Calculated properties

FeNiRh4S8 (iron nickel rhodium sulfide) (space group #216) / optB88-vdW / mixing enthalpy with respect to Fd-3m FeRh2S4 and Fd-3m NiRh2S4 -5.125 meV atom⁻¹